First-principles data

4H-silicon carbide in P6_3mc, Ru_i defect, total magnetization (μB): 1 for q = +1, 0 for q = 0, metastable minimum for q = +1 by HSE (remark: one charge is never the lowest (negative U)) -> (0/+) charge transition level above the VBM 1.50 eV, (0/+) charge transition level below the CBM 1.64 eV
aluminum arsenide (AlAs), Li_Al defect by DD-RSH-CAM -> (-/0) charge transition level above the VBM 0.52 eV, (-/0) charge transition level below the CBM 1.71 eV
CuAu-ordered Ga0.5Al0.5As, Fe_Al defect, atomically ordered alloy by r²SCAN with HSE06 band edges (remark: less sure for a partly filled d or f shell; this method missed its lab check) -> (-/0) charge transition level above the VBM 0.91 eV, (-/0) charge transition level below the CBM 0.93 eV
gallium arsenide (GaAs), Mo_Ga defect, minimum-energy configuration at every charge state by HSE (remark: the spin is unsure) -> (-/0) charge transition level above the VBM 1.24 eV, pressure derivative of the (0/-1) level position above the valence-band maximum -3 meV/GPa, pressure coefficient of the (0/-1) transition level relative to the conduction band, as depth below the CBM 120 meV/GPa [experiment: GaAs (F-43m): defect level below the conduction band 0.806 eV (for Mo, acceptor, substitutional, Ga site uncertain, luminescence)]
monoclinic gallium oxide, C_O–Ge_Ga pair, minimum-energy configuration at every charge state by HSE (remark: not checked against measurements) -> (0/+) charge transition level above the VBM 3.08 eV, pressure derivative of the (+1/0) level position above the valence-band maximum -3 meV/GPa, pressure coefficient of the (+1/0) transition level relative to the conduction band, as depth below the CBM 49 meV/GPa
Al7BN8 in Cm, Ir_B defect, atomically ordered alloy by G0W0@r²SCAN + r²SCAN relaxation energies (remark: spin-orbit coupling matters here, and is left out; less sure for a partly filled d or f shell; the host's gap may be too narrow; not converged with the cell's size; not checked against measurements) -> (+/2+) charge transition level above the VBM 1.48 eV
BiSbTe3 in P2/m, Ni on Bi's site, an ordered alloy by HSE (remark: an unsure finite-size correction; spin-orbit coupling matters here, and is left out; less sure for a partly filled d or f shell; a charge may not be stable; this method missed its lab check) -> (2-/-) charge transition level above the VBM 0.57 eV, (2-/-) charge transition level below the CBM 0.06 eV
silicon carbodiimide nitride (Si2CN4) in Aea2, Pt_Si defect by DD-RSH-CAM (remark: not converged with the cell's size; spin-orbit coupling matters here, and is left out; less sure for a partly filled d or f shell; a charge may not be stable; the carriers may be the host's own) -> (+/2+) charge transition level above the VBM 0.26 eV, (+/2+) charge transition level below the CBM 7.19 eV
interstitially incorporated Ni in amorphous Ta2O5, energetically preferred site of each cell, arithmetic mean over cells by r²SCAN (remark: not checked against measurements; a learned potential made the glass) -> (2+/3+) charge transition level above the VBM 0.58 eV, (+/2+) charge transition level above the VBM 2.74 eV, (0/+) charge transition level above the VBM 3.12 eV
rutile titanium dioxide, Tc_Ti defect, overall spin moment 0 μB when the defect charge is +3, 1 μB when it is +2 by HSE (remark: depends on the cell's size) -> (2+/3+) charge transition level above the VBM 1.05 eV, (2+/3+) charge transition level below the CBM 2.37 eV
ordered AlSb0.5As0.5 in P-4m2, Ca_Al defect, atomically ordered alloy by HSE (remark: spin-orbit coupling matters here, and is left out; not converged with the cell's size; a lower state may be missing; a charge may not be stable; not checked against measurements) -> (0/+) charge transition level above the VBM 0.07 eV, (0/+) charge transition level below the CBM 1.27 eV
ordered Hf0.5Zr0.5O2 in P2_1, Zn_Hf defect, atomically ordered alloy by DD-RSH-CAM -> (0/2+) charge transition level above the VBM 1.82 eV, (0/2+) charge transition level below the CBM 4.90 eV
interstitially incorporated Ti in amorphous Al2O3, energetically preferred site of each cell, arithmetic mean over cells by DD-PBE0 on r²SCAN geometries (remark: not checked against measurements; a learned potential made the glass) -> (3+/4+) charge transition level above the VBM 2.60 eV, (2+/3+) charge transition level above the VBM 4.61 eV
gallium nitride (GaN), Cd_Ga–V_Ga pair, total magnetization (μB): 0 for q = 0, 1 for q = -1, metastable minimum for q = -1 by r²SCAN (remark: the same atoms are lower as another defect; this method missed its lab check) -> (-/0) charge transition level above the VBM 1.25 eV, (-/0) charge transition level below the CBM 1.11 eV
Pb2ZrTiO6 in R3m, Al on Ti's site by HSE (remark: the host's gap is unsure; not checked against measurements) -> (-/+) charge transition level above the VBM 0.33 eV
bixbyite indium oxide, C_O–H_i pair, overall spin moment 1 μB when the defect charge is 0, 0 μB when it is -1 by DD-r²SCAN (remark: one charge is never the lowest (negative U)) -> (-/0) charge transition level above the VBM 2.83 eV, (-/0) charge transition level below the CBM 0.69 eV
sphalerite (zinc sulfide), Ge_Zn defect by r²SCAN with HSE06 band edges (remark: a charge may not be stable; the host's gap may be too narrow) -> (+/2+) charge transition level above the VBM 1.44 eV, (+/2+) charge transition level below the CBM 1.94 eV, (0/+) charge transition level above the VBM 1.67 eV, (0/+) charge transition level below the CBM 1.70 eV
rhombohedral barium titanate, Pb_Ba defect by HSE (remark: spin-orbit coupling matters here, and is left out; the host's gap is unsure) -> (0/2+) charge transition level above the VBM 0.62 eV, (0/2+) charge transition level below the CBM 3.53 eV
ordered ZnSe0.25S0.75 in P-43m, C_Zn defect, atomically ordered alloy by r²SCAN with HSE06 band edges (remark: a charge may not be stable; the host's gap may be too narrow) -> (0/+) charge transition level above the VBM 1.54 eV, (0/+) charge transition level below the CBM 1.50 eV, (-/0) charge transition level above the VBM 1.59 eV, (-/0) charge transition level below the CBM 1.44 eV
tetragonal germanium dioxide, Hg_Ge defect, minimum-energy configuration at every charge state by r²SCAN (remark: not checked against measurements) -> (-/0) charge transition level above the VBM 1.01 eV, pressure derivative of the (0/-1) level position above the valence-band maximum 30 meV/GPa, pressure coefficient of the (0/-1) transition level relative to the conduction band, as depth below the CBM 21 meV/GPa
normal spinel magnesium aluminate, Y_Al defect by DD-RSH-CAM (remark: the host's gap may be too wide) -> (0/+) charge transition level above the VBM 1.47 eV, (0/+) charge transition level below the CBM 7.77 eV, (-/0) charge transition level above the VBM 8.95 eV, (-/0) charge transition level below the CBM 0.29 eV
hafnium oxide (HfO2) in P4_2/nmc, Rh_Hf defect by HSE (remark: less sure for a partly filled d or f shell; the host's gap may be too narrow) -> (3-/2-) charge transition level above the VBM 3.79 eV, (3-/2-) charge transition level below the CBM 2.55 eV
interstitially incorporated La in amorphous La2Si2O7, energetically preferred site of each cell, arithmetic mean over cells by DD-PBE0 on r²SCAN geometries (remark: not checked against measurements; a learned potential made the glass) -> (+/3+) charge transition level above the VBM 5.14 eV
an extra Ta atom in hydrogenated amorphous silicon nitride (SiN:H) with 20% H, mean over cells' lowest sites by HSE06 on r²SCAN geometries (remark: not checked against measurements; the glass is a bond-switching model) -> (+/2+) charge transition level above the VBM 1.26 eV, (0/+) charge transition level above the VBM 2.77 eV
YAl3N4 in Cm, Pd_Y defect, atomically ordered alloy by r²SCAN with HSE06 band edges (remark: less sure for a partly filled d or f shell; the host's gap may be too narrow) -> (+/2+) charge transition level above the VBM 0.60 eV, (+/2+) charge transition level below the CBM 3.11 eV, (0/+) charge transition level above the VBM 1.43 eV, (0/+) charge transition level below the CBM 2.28 eV, (-/0) charge transition level above the VBM 2.05 eV, (-/0) charge transition level below the CBM 1.66 eV
aluminum nitride (AlN), Si_Al–V_Al pair, total magnetization (μB): 2 for q = +2, 3 for q = +1, metastable minimum for q = +2 by DD-r²SCAN (remark: may be a broken-symmetry spin state; the spin is unsure; the pair isn't bound at some charges) -> (+/2+) charge transition level above the VBM 0.77 eV, (+/2+) charge transition level below the CBM 5.87 eV
theta-alumina in C2/m, Si_Al defect, Al site surrounded by 4 O atoms averaging 1.77 Å away, m_tot(q = 0) = 1 μB, m_tot(q = -1) = 0 μB by DD-r²SCAN (remark: one charge is never the lowest (negative U)) -> (-/0) charge transition level above the VBM 7.55 eV, (-/0) charge transition level below the CBM 1.10 eV
beta-Si3N4 in P63/m, C on Si's site next to C on Si's site, in its lowest form at each charge by HSE (remark: the pair may not be bound; its two charges lie on unlike sites or axes; not checked against measurements) -> (2-/0) charge transition level above the VBM 3.21 eV, pressure derivative of the (0/-2) level position above the valence-band maximum 6 meV/GPa, pressure coefficient of the (0/-2) transition level relative to the conduction band, as depth below the CBM 7 meV/GPa
carbon (C) in Fd-3m, Pt_C defect, total magnetization (μB): 0 for q = 0, 1 for q = -1, metastable minimum for q = -1 by r²SCAN (remark: the spin is unsure; this method missed its lab check) -> (-/0) charge transition level above the VBM 3.45 eV, (-/0) charge transition level below the CBM 0.91 eV
Cl substituting for Se beside an empty Se site in the other Se sublayer of an unsupported 2H-MoSe2 monolayer by r²SCAN+rVV10 (remark: such values missed their lab check) -> (0/+) charge transition level above the VBM 0.46 eV, (0/+) charge transition level below the CBM 1.11 eV, vacuum-aligned ε(+1/0) -5.12 eV, (-/0) charge transition level above the VBM 1.42 eV, (-/0) charge transition level below the CBM 0.15 eV, vacuum-aligned ε(0/-1) -4.16 eV
silicon (Si), Sb_Si–Si_i pair, total magnetization (μB): 0 for q = +3, 1 for q = +2, metastable minimum for q = +2 by HISS (remark: the pair isn't bound at some charges; this method missed its lab check) -> (2+/3+) charge transition level above the VBM 0.42 eV, (2+/3+) charge transition level below the CBM 1.00 eV
orthorhombic YF3 in Pnma, Ca on Y's site by r²SCAN with HSE06 band edges + a polaron self-interaction correction (remark: the host's gap may be too narrow; this method missed its lab check) -> (-/0) charge transition level above the VBM 2.19 eV, (-/0) charge transition level below the CBM 8.07 eV